Task: estimate the r2SCAN+rVV10 result for the reaction Ga(C2H5)3(g) → Ga(C2H5)2* + C2H5* (dissociative adsorption; Ga(C2H5)2 goes to the Sb atom and C2H5 to the In atom) at two bonded surface atoms (bare In and bare Sb) on InSb(110) clean surface (1.80 nm² surface cell).
Answer: d(Ga–Sb) at the TS (bond formed) 2.70 Å, d(C–In) at the TS (bond formed) 2.31 Å, transition-state interatomic distance of the Ga–C bond broken in the reaction 2.66 Å and lower bound on the imaginary frequency of the transition state 39 1/cm

Task: estimate the r2SCAN+rVV10 result for the reaction Ga(CH3)3(g) → Ga(CH3)2* + CH3* (dissociative adsorption; Ga(CH3)2 goes to the Sb atom and CH3 to the Ga atom) at two bonded surface atoms (bare Ga and bare Sb) on GaAs(110) clean surface (1.35 nm² surface cell).
Answer: d(Ga–Sb) at the TS (bond formed) 2.66 Å, d(C–Ga) at the TS (bond formed) 2.04 Å, transition-state interatomic distance of the Ga–C bond broken in the reaction 2.58 Å and lower bound on the imaginary frequency of the transition state 29 1/cm